## Hf3Nb2Mo3C4 [P3m1]
vdW-DF2 results
density of states within about 0.4 eV of the Fermi level: 0.729 states/eV per atom